DFT results

| Formula | Symmetry | Theory | Result | measured |
|---|---|---|---|---|
| Ti9Os3Rh4 | Pm-3m | DFT (r2SCAN) | formation energy per atom -0.75 eV atom⁻¹ | - |
| NbTa2S2 | Aem2 | r²SCAN+rVV10 | total magnetic moment per atom 0.00 μ_B/atom | - |
| double perovskite MnCoY2O6 | - | r²SCAN+U | density 5.86 g/cc; formation energy ΔE_cp relative to the most competing phases -26 meV atom⁻¹ | - |
| MnKF4 | P-1 | r²SCAN+U+rVV10 | largest atom-resolved magnetic moment 3.27 Bohr magnetons; μ_0M_s 0.00 T; magnetic energy difference ΔE = E_other − E_FM (lowest-energy other order) -7 meV per magnetic atom | MnKF4 (P21/c): ordered moment 3.06 μB (for Mn, low temperature, neutron diffraction) |
| Cr2SrO4 | Fd-3m | DFT-PBE | largest atom-resolved magnetic moment 2.47 Bohr magnetons; μ_0M_s 0.79 T; magnetic energy difference ΔE = E_other − E_FM (lowest-energy other order) 1 meV per magnetic atom | - |
| CrCa2SbO6 | P21/m | a study of an altermagnet's splitting in HSE06 (with r²SCAN+U's k-mesh correction) | mean altermagnetic spin-splitting energy calculated with the HSE06 hybrid functional 0.011 eV | - |
| K2PdBr4 | P4/mmm | optB86b-vdW | energy of decomposition with release of solid Br 0.51 eV per Br atom | - |
| Na8Fe3S8 | C2 | DFT (r2SCAN) | formation energy per atom -1.08 eV atom⁻¹ | - |